First-principles data

We ran r2SCAN on LiCuZrSe3 (P2_1/m, monoclinic) and found that its zz component of the Li electric-field-gradient tensor in its principal axis system is 0.059 ×10²¹ V/m², its ηQ(Li) is 0.29, its abs(CQ) for Li is 0.057 MHz, its maximum lithium nuclear quadrupole resonance (NQR) frequency is 0.029 MHz, its zz component of the Cu electric-field-gradient tensor in its principal axis system is 1.64 ×10²¹ V/m² and its ηQ(Cu) is 0.30.

We ran r2SCAN+rVV10 on C14H14IN3 (P-1) and found that its zz component of the I electric-field-gradient tensor in its principal axis system is -2.57 ×10²¹ V/m², its ηQ(I) is 0.96, its abs(CQ) for I is 42.7 MHz and its maximum iodine nuclear quadrupole resonance (NQR) frequency is 11.4 MHz.

We ran r2SCAN+rVV10 on ZrSnSe4 (Imm2, orthorhombic) and found that its zz component of the Zr electric-field-gradient tensor in its principal axis system is 2.27 ×10²¹ V/m², its ηQ(Zr) is 0.38, its abs(CQ) for Zr is 9.67 MHz, its maximum zirconium nuclear quadrupole resonance (NQR) frequency is 2.82 MHz, its zz component of the Sn electric-field-gradient tensor in its principal axis system is -14.7 ×10²¹ V/m² and its ηQ(Sn) is 0.45.

When AgAu2SnTe4 (I-42m, tetragonal) is calculated with r2SCAN+rVV10, the zz component of the Ag electric-field-gradient tensor in its principal axis system is 1.38 ×10²¹ V/m², the ηQ(Ag) is 0.00, the zz component of the Sn electric-field-gradient tensor in its principal axis system is -0.03 ×10²¹ V/m², the zz component of the Te electric-field-gradient tensor in its principal axis system is 32.6 ×10²¹ V/m² and the ηQ(Te) is 0.42.